Simulation summary

According to r²SCAN+U, Bi2CoNiO6 [#14] has a DOS at EF with SOC of 0.38 per eV per atom.